With r2SCAN+rVV10, we obtain for AcRbSiS4 [P21/m] a distance to the next valence band of 0.17 eV. Calculations on ZnCaAsBr [R-3m] with r2SCAN+rVV10 yield a distance to the next valence band of 0.00 eV. With r2SCAN+rVV10, we obtain for Li2HfO6H6 [R-3] a distance to the next valence band of 0.00 eV. Calculations on InNaK2Cl4 [P2/m] with r2SCAN+rVV10 yield a distance to the next valence band of 2.06 eV. With r2SCAN+rVV10, we obtain for Ga6CuSb7Te8Cl24 [P-1] a distance to the next valence band of 0.27 eV. Calculations on LiCsN2H4S2O6 [P-1] with r²SCAN yield a distance to the next valence band of 0.00 eV. With r2SCAN+rVV10, we obtain for C13H14ClN3O3 [P-1] a distance to the next valence band of 0.01 eV. With r2SCAN+rVV10, we obtain for InAgRb2Br6 [P21/c] a distance to the next valence band of 0.00 eV. With r²SCAN, we obtain for CaNa2TeS4 [Imma] a distance to the next valence band of 0.15 eV. Calculations on ZrTl2Br2Cl4 [C2/m] with r2SCAN+rVV10 yield a distance to the next valence band of 0.08 eV. Calculations on Sc2AlF9 [P-3m1] with r²SCAN yield a distance to the next valence band of 0.00 eV. With r2SCAN+rVV10, we obtain for C11H11ClN2O6S [P-1] a distance to the next valence band of 0.02 eV.